Calculated properties

## orthorhombic cesium difluorophosphate (CsPO2F2) (Pnma), V_Cs⁰, μ_Cs at the Cs-rich limit
DFT-r2SCAN results
formation energy E_f: 6.6 eV

## rhombohedral lithium niobite (LiNbO2) (R3m), Cl_O, Wyckoff site 3a, (x, y, z) = (0, 0, 0.42), atomic chemical potentials minimizing the defect formation energy
r2SCAN with HSE06 band edges results
remark: further charges may be stable
defect formation enthalpy with the Fermi energy at midgap: 3.30 eV

## Ruddlesden–Popper Ba3Zr2O7, Zr_Ba, 4e position (0, 0, 0.19), grown under conditions most conducive to this defect
r2SCAN with HSE06 band edges results
remark: further charges may be stable
formation energy (charge +2, Fermi level at VBM): -5.02 eV
formation energy (charge +1, Fermi level at VBM): -0.92 eV

## (0001) trigonal La2TeS2 surface (P-3m1), top layer S, then La
r2SCAN+rVV10 results
S surface-atom displacement along the outward normal, referenced to the slab center: 0.10 Å

## cinnabar-type mercury selenide, In_Hg, optimal growth conditions for forming the defect
r2SCAN+rVV10 with HSE06 band edges results
remark: further charges may be stable
formation energy (charge +1, Fermi level at VBM): -0.65 eV
formation energy (charge 0, Fermi level at VBM): 0.76 eV

## 2H-aluminum nitride, Be_Al–V_Al center
PBE0 results
remark: Be_Al–v_Al(+1) can rearrange into a lower defect; the host may rearrange around Be_Al–v_Al(+1); Be_Al–v_Al can rearrange into a lower defect
donor level (0/+) above Ev: 1.85 eV

## (310) monoclinic SbS2 surface (C2/m), top layer S, then Sb, from the bulk band edges
r2SCAN+rVV10 results
electron affinity χ: 4.5 eV

## Ta0.722Mo0.278Si2 (P6222), random substitutional alloy
DFT-r2SCAN results
remark: Its Ta was calculated without spin, though such an ion may have a moment. In our three tests the state with spin was the lower, so these values may be a wrong state's
average Ta–Si bond length: 2.68 Å
average Mo–Si bond length: 2.66 Å

## Bi2Se (P-3m1), (0001) surface, ending in Se over Bi
r2SCAN+rVV10 results
work function Φ: 5.0 eV

## AgP2 (P21/c), (10-1) surface, ending in P over P and Ag, from the bulk band edges
DFT-r2SCAN results
electron affinity χ: 4.4 eV

## zinc-blende gallium phosphide, diffusion of the Si_Ga-V_Ga complex, charge state -2
RPA+ on HSE06's orbitals results
remark: this method missed its lab check
Em (3D): 2.59 eV

## (103) orthorhombic Sr3V2H2O5 surface (Immm), top layer H, then Sr and VO, from the bulk band edges
DFT-r2SCAN results
ionisation energy: 3.4 eV

## CuAu-ordered GaAlAs2, V_As, optimal growth conditions for forming the defect
r2SCAN with HSE06 band edges results
remark: further charges may be stable
formation energy (charge -3, Fermi level at VBM): 7.47 eV

## β-gallium oxide, P_i migration, charge state +3
DFT-HSE06 results
remark: this method missed its lab check
barrier height for migration in the [0 1 0] direction: 2.11 eV

## c-indium oxide, Ga_In–W_In center
PBE0 results
binding energy of the complex (positive = bound) for Ga_In⁰ + W_In³⁺ ⇌ (Ga_In-W_In)³⁺: 0.22 eV

## zinc-blende GaAs (F-43m), Cu on Ga's site next to interstitial H
DFT-r2SCAN results
binding energy of the complex (positive = bound) for Cu_Ga⁻ + H_i⁺ ⇌ (Cu_Ga-H_i)⁰: 1.03 eV
binding energy of the complex (positive = bound) for Cu_Ga²⁻ + H_i⁺ ⇌ (Cu_Ga-H_i)⁻: 1.33 eV